InGaZnO4 (amorphous, low density, 5.53 g/cm³), O atom (bonded to 2 In, 1 Ga and 1 Zn; 3.30 Å from the defect) at interstitial H (charge +1; as a hydroxyl; nearest metals In at 2.7 Å, In at 2.8 Å, In at 3.0 Å, Ga at 3.2 Å and Ga at 3.3 Å) | HSE06 on r2SCAN geometries (remark: such values missed their lab check; a learned potential made the glass; includes a lasting rearrangement of the glass; the sign means little, as η is near 1) | electric quadrupole coupling constant C_Q of the O-17 nucleus: -3.47 MHz
a Si vacancy near the interface of SiO2 on Si0.75Ge0.25(110) strained to Si, 8.7 Å into the Si0.75Ge0.25 from interface 1, at a site bonded to 4 Si, Fermi level at the VBM of Si0.75Ge0.25, against Si | HISS (remark: one site in one model; the defect moves or rebonds away from this site; a nearby site is lower; its rebonding leaves an atom further out short of a bond; not converged with the cell's size; not checked against measurements) | formation energy of the -3 charge state: 7.39 eV
1L MgCl2 sliding on 1L SnS2 in parallel orientation from AbC-AbC to AbC-BcA stacking, stacking order: bottom → top, anions: uppercase, in-plane lattices: strained to match | DFT (LDA) (remark: not checked against measurements; the LDA lacks long-range dispersion) | E_bind in the AbC AbC stacking: 7.47 meV/Å^2
interstitial H near the interface of HfO2 on Si(001), 0.1 Å into the amorphous HfO2 from interface 2, the lower (001) face of Si against HfO2, bonded to 1 O at charge +1, bonded to 1 H at charge -1 | DFT-HSE06 (remark: one site in one model; its rebonding leaves an atom further out short of a bond; the defect moves or rebonds away from this site; its depth differs with its charge; this method missed its lab check) | effective U for charge state 0: -1.06 eV
interstitial H in the Pd(111) subsurface, 6 H* per cell, areal density 10.1 nm⁻², weakest-binding one moved to its minimum-energy site 2.15–4.3 Å under the surface, other H* staying adsorbed | rev-vdW-DF2 | max. host atom displacement (combined effect of all H in the cell): 0.10 angstrom | lattice distortion energy of the host per cell, induced by all H atoms together: 0.11 eV
aqueous-phase scission of the silicon–oxygen bond in Si(OSiH3)F2-OSiH3 (a molecular model for SiO2) by the HF2⁻ ion, 2 additional explicit H₂O, etchant at 1 mol L⁻¹, associative reaction path | DLPNO-CCSD(T)/CBS//B3LYP-D4 plus ωB97M-V/SMD solvation (remark: this method missed its lab check) | activation free energy at 25 °C (largest rise from the reactants or any earlier minimum): 41.4 kJ/mol | log10 k (Eyring, per bond, k in s⁻¹, 25 °C, 1 M etchant): 5.5
α-calcium fluoride, Ca-vacancy-assisted migration of Ca-site Na, path: the lowest for long-range travel, charge -3 | DFT-PBEsol (remark: the pair may not be bound; not checked against measurements) | lowest principal value of the migration dipole tensor, P_saddle − ⟨P_ground⟩ with the ground state averaged over its orientations (positive when it dilates the lattice): -1.3 eV | intermediate principal value of the saddle-point elastic dipole tensor relative to the orientation-averaged ground state (positive = expansive): 6.8 eV | highest principal value of the activation elastic dipole tensor (saddle point minus orientation-averaged ground state, positive for expansion): 11.3 eV
amorphous mixed oxide of indium, gallium and zinc in the atomic proportions 4:1:1, Zn atom (bonded to 4 O; to 5 O without the defect; 2.50 Å from the defect) at an O vacancy (charge 0; the missing O was bonded to 3 In and 2 Zn; nearest metals In at 1.5 Å, In at 2.3 Å, In at 2.4 Å, Zn at 2.4 Å and Zn at 2.5 Å) | DFT-r2SCAN (remark: not checked against measurements; a learned potential made the glass; with the core hole its sign may differ) | initial-state Zn 1s core-level shift (CLS) from the mean Zn binding energy in the defect-free film: 0.28 eV | Zn 1s binding energy shift in the initial-state approximation, relative to the same atom without the defect: 0.43 eV